Calculated properties

1. 4H-SiC, Mg atom occupying a Si lattice site, 4H polytype, charge 0, spin 1, on the quasi-cubic site of Si, about Cs symmetry, nucleus: C with 3 Si at 1.85 to 1.86 Å and 1 Mg at 2.15 Å, with the most spin: r2SCAN on HSE06 geometries (remark: in a test radical the isotropic part was over 25% off the all-electron value) isotropic ¹³C hyperfine coupling constant 34.0 MHz, b(¹³C) (where A∥ = a + 2b) 22.2 MHz
2. glassy ZrO2, reaction Zr-O + H2 → Zr-H + H-O of one molecule with one Zr-O bond, at one 2.16 Å bond picked for a low product, with the attacked Zr bonded to 6 O, and the leaving O to 3 Zr at angles of 101° and 102° to the bond: rev-vdW-DF2 on r2SCAN+rVV10 geometries (remark: not checked against measurements; a learned potential made the glass; other bonds change too; the search is unsure in glasses with a metal; includes a lasting rearrangement of the glass) energy of the pre-reaction complex relative to the gas-phase molecule and the bare glass 1.11 eV
3. Ir (space group Fm-3m, cubic), under a constant hydrostatic pressure of 8 GPa, in tension along [111], other stresses relaxed, stress and strain counted from the hydrostatic state: DFT (PBEsol) (remark: not checked against measurements; in r2SCAN an instability sets in before the peak) ideal tensile strength (ITS, first local maximum in true stress) 58.5 GPa, nominal tensile strain at the stress maximum 17.5 %
4. amorphous Si3N4 with 4.3×10¹⁴ cm⁻² NH2 and 4.3×10¹⁴ cm⁻² NH, reaction N-H* + MoO2Cl2 → N-MoO2Cl* + HCl at a full inhibitor layer of pivalic acid (bound by tBuCOOH + NH2* → C5H9O2* + NH3; 3.4 per nm²), less one molecule per cell,, 1.16 nm² cell, gas at 10 Pa: transition-state theory on r2SCAN+rVV10 (remark: not checked against measurements; its edge-sharing tetrahedra may be unusually reactive; one patch of a glass that a learned potential made; the slab has a lower form; with estimated vibrations) Arrhenius E_a of the reaction from the adsorbed state at 400 °C 1.40 eV, log10(ν / s⁻¹) of the reaction out of the adsorbed state at 400 °C 13.2, log k (base 10, k in s⁻¹) for the surface reaction from the adsorbed state at 400 °C 2.7, log10(k_rev/s⁻¹) at 400 °C 11.3, log10 of the fraction of impinging molecules that react at 400 °C -8.6
5. amorphous indium gallium zinc oxide with an atomic ratio of In:Ga:Zn = 3:1:1, O atom (bonded to 2 In and 2 Zn; 3.87 Å from the defect) at interstitial H (charge -1; as a hydroxyl; nearest metals In at 2.5 Å, Zn at 2.7 Å, In at 2.7 Å, In at 2.8 Å and Zn at 3.1 Å): r2SCAN meta-GGA (remark: not checked against measurements; a learned potential made the glass; it may ionize in a larger cell; metals trap two of the electrons, and in HSE06 such forms are almost never as stable as charge +1; without the cell's charged background, about 0.2 eV higher per unit of positive charge; with the core hole its sign may differ) initial-state O 1s binding energy relative to the average for oxygen in the defect-free film -0.17 eV, O 1s binding energy shift without final-state effects, relative to the same atom in the absence of the defect 0.08 eV
6. amorphous InGaZnO4 (cooled at 3 K/ps), O atom (neighbours Ga at 1.82 Å (which has 4 O), Zn at 1.89 Å (3 O), In at 2.23 Å (6 O); 2.67 Å from the defect) at an O vacancy (charge 0; the missing O was bonded to 1 Ga and 2 Zn; nearest metals Zn at 1.5 Å, Ga at 1.7 Å, Zn at 1.9 Å, Zn at 3.2 Å and Zn at 3.5 Å), 1 eV broadening, energy scale calibrated to ZnO's measured peak: r2SCAN with half a core hole (remark: such values missed their lab check; a learned potential made the glass) E_onset (O K-edge, σ = 0.25 Mb) 531.67 eV, normalized first moment of the O K-edge XAS spectrum over 528–548 eV 538.85 eV, energy of the 1st of 2 peaks in the oxygen K-edge X-ray absorption spectrum 534.3 eV, energy of the 2nd of 2 peaks in the O K-edge XANES 546.6 eV
7. aqueous oxidation of the Si-C bond of Si(OH)3-CH3 (a cluster model of a low-k organosilicate) by HO2⁻, 3 further explicit waters, etchant at 1 mol/L, multistep oxidation: ωB97M-V/C-PCM//B3LYP-D4 (remark: this method missed its lab check; the change with temperature is unreliable; probably too high, as this functional overestimates saddles with a long O-O bond) log10(k_Eyring/s⁻¹) per bond at 80 °C with 1 mol/L etchant -6.0
8. gaseous Ir(CO)2⁻, singlet, anion of: dicarbonyliridium: ωB97X-D3(BJ) center–ligand internuclear distance R(Ir–C) 1.829 angstrom, bond angle ∠(C–Ir–C) 128 degrees
9. clean Pt(111), inhibitor layer of butanal (bound by butanal → C4H7O* + ½ H2), 1.67 nm² cell: rev-vdW-DF2//r2SCAN+rVV10 (remark: r2SCAN+rVV10 missed its lab check on layers' densities and losses) saturation uptake per unit area, until sites run out or further molecules gain over 0.9 eV less than the first 5.4 molecules per nm²
10. quartz (SiO2) (space group P3221, trigonal), Sn atom occupying a Si lattice site complexed with the O self-interstitial, charge +1, spin 1/2, about C1 symmetry, nucleus: O with 1 O at 1.32 Å and 1 Sn at 2.20 Å, part of the defect and with the most spin: HSE06 hybrid DFT principal component of A(¹⁷O) with the smallest absolute value 51.2 MHz, oxygen-17 hyperfine interaction tensor eigenvalue with the middle absolute value 55.1 MHz, largest-magnitude principal value of the ¹⁷O hyperfine tensor -250 MHz, core-polarization contribution to the ¹⁷O isotropic hyperfine coupling constant 83.9 MHz
11. TS2 structure for aqueous-phase W–O scission of WO2(OH)-OWO2OH (a molecular model of WO3) by the H2PO4⁻ anion, 3 further explicit waters, etchant at 1 mol/L, a path on which the metal first binds the new group; at this point: W-O breaks: B3LYP-D4/C-PCM W–O(leaving group) distance 3.264 angstrom, imaginary-mode frequency ν_i (magnitude) 49 cm-1
12. free-standing Hf0.5Zr0.5O2 slab (parent phase: polar orthorhombic Pca21, orientation: (011), cation layers: 12), polar axis c, Hf and Zr in alternate planes, bare, faces named by its polarization as cut: PBEsol on r2SCAN+rVV10 geometries (remark: not checked against measurements; the film left that phase as it relaxed, and what it became depends on the search) slab energy in excess of the bulk crystal divided by the total area of both surfaces 1.374 J m⁻², E − E(bulk monoclinic P21/c) 323.1 meV per cation, vacuum level of the positively polarized surface relative to the negatively polarized surface 0.00 eV
13. structurally rearranged, initially clean (001) face of monoclinic HfO2 that has adsorbed 5.7 HCl molecules per square nanometer, 1.05 nm² cell: r2SCAN+rVV10 (remark: a rebuilt layer, which a real surface needn't reach; from a provisional projection) average H–O ICOHP of added H bonded to 1 O -9.01 eV, avg. H-O bond order from ICOBI, added H on 1 O 0.74
14. wurtzite GaN, Ti interstitial defect, charge +2, spin 1, about C3v symmetry, nucleus: Ga with 4 N at 1.94 to 1.98 Å, 3.79 Å from the atom with the most spin, mean of 3 alike: HSE06 hybrid DFT nuclear quadrupole coupling constant (NQCC) of gallium-69 8.98 MHz, quadrupolar asymmetry parameter η_Q 0.58, Voronoi spin population of the atom 0.004 electrons, local s-channel spin population (PAW-sphere projection) 0.001 electrons, atomic p spin population ρ_p (PAW sphere) 0.001 electrons, atomic d spin population ρ_d (PAW sphere) 0.001 electrons
15. amorphous indium gallium zinc oxide with an atomic ratio of In:Ga:Zn = 3:2:1, O atom (neighbours Ga at 1.89 Å (which has 4 O), In at 2.10 Å (5 O), In at 2.13 Å (4 O); 2.52 Å from the defect) at interstitial H (charge -1; as H on metal; nearest metals Zn at 1.8 Å, In at 1.9 Å, Ga at 2.9 Å, Zn at 3.1 Å and In at 3.1 Å): LAK ΔSCF on r2SCAN geometries (remark: not checked against measurements; a learned potential made the glass; usually not the lowest form at this charge; without the cell's charged background, about 0.2 eV higher per unit of positive charge) O 1s core-level shift (CLS) from the mean O binding energy in the pristine film -0.27 eV
16. Si0.5Ge0.5(100)-(2×1) with Cl-capped dimers (one Cl per dimer atom) and adsorbed NF3, coverage 0.82 per nm², intact: r2SCAN+rVV10 (remark: one random arrangement of the alloy; at best metastable, as a reacted form is lower in r2SCAN+rVV10) deformation energy of the surface 0.00 eV, adsorbate deformation energy 0.00 eV, interaction energy of the deformed adsorbate and surface -0.17 eV, dispersion component of the adsorption energy from the nonlocal correlation functional -0.11 eV, ΔZPVE upon adsorption 0.01 eV, highest harmonic vibrational frequency of the adsorbate 1040 cm-1
17. NO_ads on rhodium (111): detailed balance with unit sticking on rev-vdW-DF2 (remark: this method missed its lab check on binding energies) lg(k_des/s⁻¹) at T = 200 °C -11.1, lg(k_des/s⁻¹) at T = 300 °C -6.3, lg(k_des/s⁻¹) at T = 400 °C -2.9
18. Si–O bond-breaking reaction of Si(OSiH3)F2-OSiH3 (SiO2 cluster model) in water with NH2OH as the O-nucleophile, 3 further explicit waters, etchant at 1 mol/L, associative path: ωB97M-V/SMD//B3LYP-D4 (remark: this method missed its lab check) Gibbs energy change ΔG for forming the prereaction complex from the separated reactants at 25 °C 24.2 kJ mol⁻¹, ΔG‡(TS1) vs. separated reactants (Si–O formation, 25 °C) 35.5 kJ mol⁻¹, free-energy difference at 25 °C (first intermediate, an adduct, minus separated reactants) 2.0 kJ mol⁻¹, Gibbs energy at 25 °C of the second transition state, where the silicon–oxygen bond forms, referenced to infinitely separated reactants 21.9 kJ mol⁻¹, Gibbs energy ΔG of the 2nd intermediate (addition complex) relative to the infinitely separated reactants at 25 °C 17.3 kJ mol⁻¹, Gibbs free energy of TS3 (3 H transfers) relative to the separated reactants at 25 °C 49.5 kJ mol⁻¹
19. amorphous In-Zn-O with In:Zn = 1:3, Zn atom (bonded to 4 O; 3.73 Å from the defect) at an O vacancy holding one H (charge +1; as H on metal; the missing O was bonded to 1 In and 3 Zn; nearest metals Zn at 1.9 Å, Zn at 1.9 Å, Zn at 2.5 Å, In at 2.7 Å and In at 3.3 Å): HSE06 on r2SCAN geometries (remark: such values missed their lab check; a learned potential made the glass; the structure isn't a minimum in HSE06) ⁶⁷Zn NMR quadrupolar coupling parameter C_Q 15.0 MHz
20. dissociation of adsorbed Si2H6 into 2 adsorbed SiH3 on the Si-terminated CoSi2(111) surface: optB88-vdW//rev-vdW-DF2 (remark: the same calculation in rev-vdW-DF2 missed its lab check; an adsorbed state has a lower form, perhaps behind a barrier) intrinsic activation energy of the surface step, from the adsorbed reactant 0.87 eV
21. amorphous Al2O3 on (-201) β-Ga2O3, O atom (bonded to 2 Al at 1.77 to 1.78 Å and 1 Ga at 1.91 Å; 1.2 Å into the amorphous Al2O3 from the interface) in a stack: HSE06 ΔSCF (remark: atoms' shifts narrowly missed their lab check; one small model of the interface; the glass has partly ordered; includes this model's interface dipole) O 1s core-electron binding energy (CEBE) minus its mean inside the β-Ga2O3 0.48 eV
22. zincblende AlAs, H atom occupying an As lattice site, in the growth that favours it most, with chemical potentials relative to the elements of -0.71 eV for H and -1.25 eV for As: r2SCAN with HSE06 band edges (remark: an unsure finite-size correction; not checked against measurements) defect formation energy of the -3 charge state for E_F at the valence band edge 9.86 eV
23. decomposition of adsorbed Al(C2H5)Cl to adsorbed AlCl and adsorbed C2H5 on Al/Co-terminated CoAl(110): rev-vdW-DF2 length of the breaking Al-C bond in the transition state 2.39 angstrom, magnitude of the TS imaginary frequency with the slab atoms held fixed 71 cm-1, q_ads(TS), net Bader charge 0.47 e, ZPE correction to E_a,fwd -0.02 eV
24. bare (110) face of RuAl, surface Ru atom (bonded to 6 Al and 4 Ru, and to C of the adsorbate; 0.1 Å above the adsorbate-free surface's top heavy atom; Ru-Al 2.54 to 2.64 Å, Ru-Ru 2.92 to 3.11 Å, Ru-adsorbate C 2.29 Å) beside reacted W(CO)6 (split into C4O4W (on Al and Ru) and 2 × CO (on Ru)), coverage 1.00 per nm²: r2SCAN ΔSCF on r2SCAN+rVV10 geometries (remark: its lab check passed, but had no case like this; other products may be lower) XPS chemical shift of Ru 3d5/2 from the substrate component -0.07 eV, Ru 3d5/2 CLS in the initial-state approximation, relative to the substrate peak 0.00 eV, Ru 3d5/2 XPS shift due to final-state effects, measured from the substrate's own peak -0.07 eV